{"compound": "gaseous ScH2(NH2)", "system": "name: amidodihydridoscandium", "method": "ωB97M-V without VV10//ωB97X-D3(BJ)", "remark": "not checked against measurements", "mean static electronic polarizability [Å³]": 7.96}
{"compound": "diamond cubic Si", "space_group": "Fd-3m, #227", "system": "Al–C complex (Al_Si–C_i), charge 0, C2v symmetry, local vibrational mode: the 2nd highest of 3, shared by the defect's C and Al", "method": "HSE06 at r2SCAN's lattice", "harmonic wavenumber (64-site cell, one k-point) [cm-1]": 756}
{"compound": "the gas-phase dissociation Sb(SH)3 → Sb(SH)2 + SH", "method": "CCSD(T)//ωB97X-D3(BJ)", "remark": "not checked against measurements", "bond dissociation energy at 0 K [eV]": 2.52}
{"compound": "the gas-phase reaction Al(C2H5)2(MeCp) → Al(C2H5)(MeCp) + C2H5", "method": "ωB97M(2)//PBE0-D3(BJ)", "remark": "not checked against measurements", "reaction enthalpy at 298 K [kJ/mol]": 304.2}
{"compound": "bare Ru(0001) slab", "system": "reaction Ru(dmbd)(CO)3 → Ru(dmbd)(CO)2* + CO* (Ru(dmbd)(CO)3 = tricarbonyl(2,3-dimethylbutadiene)ruthenium) at a full inhibitor layer of acetylacetone (enol) (bound by Hacac → C5H7O2* + ½ H2; 2.5 per nm²), 1.57 nm² cell, gas at 10 Pa", "method": "transition-state theory on r2SCAN+rVV10", "remark": "not checked against measurements; from a constrained structure, not a true saddle; the inhibitors move aside, over an unknown barrier; the top may be a constrained point on the way into the layer; with estimated vibrations", "log10 of the prefactor of the reaction from the adsorbed state in s⁻¹ (250 °C)": 12.1, "log10 of the rate constant of the reaction from the adsorbed state in s⁻¹ (250 °C)": -5.3}
{"compound": "ligand-exchange pathway from SiHCl3 + BCl3 to SiCl4 + BHCl2 in the gas phase", "method": "ωB97M-V//ωB97X-D3(BJ)", "Eckart tunneling factor at the highest transition state (100 °C)": 1, "Eckart tunneling factor at the highest transition state (200 °C)": 1, "Eckart tunneling factor at the highest transition state (300 °C)": 1, "Eckart tunneling factor at the highest transition state (400 °C)": 1}
{"compound": "dissociation of adsorbed Ta(HBr)NBr4 to adsorbed TaNBr4 and HBr on N-terminated ε-TaN(10-11)", "method": "optB88-vdW//rev-vdW-DF2", "remark": "the same calculation in rev-vdW-DF2 missed its lab check; the barrier may be too low, as DFT didn't follow the whole path", "activation barrier from the adsorbed reactant [eV]": 0.03}
{"compound": "gaseous WHCl3", "system": "name: trichlorohydridotungsten", "method": "ωB97M-V//ωB97X-D3(BJ)", "remark": "not checked against measurements", "vertical ionization energy [eV]": 8.54, "adiabatic ionization energy [eV]": 8.32, "vertical electron affinity [eV]": 1.43, "adiabatic electron affinity [eV]": 1.94, "anion vertical detachment energy [eV]": 2.61}
{"compound": "[WF4(OH)(H2O)](aq)", "system": "octahedral, doublet", "method": "B3LYP-D4/C-PCM with no outer waters", "highest harmonic wavenumber [cm-1]": 3800}
{"compound": "gaseous TiH4", "system": "name: titanium tetrahydride", "method": "B2GP-PLYP-D3(BJ)//ωB97X-D3(BJ)", "remark": "not checked against measurements", "vertical electron affinity [eV]": 1.24, "adiabatic electron affinity [eV]": 1.63, "anion vertical detachment energy [eV]": 1.83}
{"compound": "asymmetric Σ3 (7 7 -11)/(-5 -5 13) tilt boundary about [1-10] in face-centred cubic aluminum", "method": "PBEsol", "remark": "not checked against measurements", "work of separation [J/m²]": 1.80}
{"compound": "bare W(110) slab", "system": "MoCl5 adsorbed on a full inhibitor layer of C6H6 (bound by C6H6 → C6H5* + ½ H2; 2.7 per nm²), less one molecule per cell,, 1.48 nm² cell", "method": "transition-state theory on r2SCAN+rVV10", "remark": "not checked against measurements; with estimated vibrations", "Arrhenius activation energy of molecular desorption (400 °C) [eV]": 5.87, "log10 of the prefactor of molecular desorption in s⁻¹ (400 °C)": 18.7, "log10 of the rate constant of molecular desorption in s⁻¹ (250 °C)": -37.9, "log10 of the rate constant of molecular desorption in s⁻¹ (400 °C)": -25.3, "log10 of the rate constant of molecular desorption in s⁻¹ (550 °C)": -17.3}